Calculated properties

a-SiO2 (4.1 OH/nm²), HfCl4 adsorbed on a full inhibitor layer of HCOOH (bound by HCOOH + OH* → CHO2* + H2O; 4.1 per nm²), 1.45 nm² supercell, gas pressure 10 Pa | transition-state theory on r2SCAN+rVV10 (remark: not checked against measurements; one patch of a glass that a learned potential made; the slab has a lower form; with estimated vibrations) | log10(θ) at adsorption-desorption equilibrium for the intact molecule, 250 °C, reactions ignored -1.4
amorphous Si3N4, surface groups: 4.3 NH2/nm² + 4.3 NH/nm², MoCl5 adsorbed on a full inhibitor layer of hexafluoroacetylacetone (enol) (bound by Hhfac + NH2* → C5HO2F6* + NH3; 1.7 per nm²), less one molecule per cell,, 1.16 nm² supercell, gas pressure 10 Pa | transition-state theory on HSE06-D3(BJ)//r2SCAN+rVV10 (remark: not checked against measurements; one patch of a glass that a learned potential made; the slab has a lower form; with estimated vibrations) | log10(θ) at adsorption-desorption equilibrium for the intact molecule, 400 °C, reactions ignored -3.0
clean (110) surface of tungsten, Mo(CO)6 adsorbed on a full inhibitor layer of trichloro(propyl)silane (bound by Si(nPr)Cl3 → SiC3H7* + 3 Cl*; 1.3 per nm²), less one molecule per cell,, 1.48 nm² supercell, gas pressure 10 Pa | transition-state theory on optB88-vdW//r2SCAN+rVV10 (remark: not checked against measurements; the adsorbed molecule has taken so much charge that it has all but reacted; with estimated vibrations) | log10(θ) at adsorption-desorption equilibrium for the intact molecule, 250 °C, reactions ignored 0.0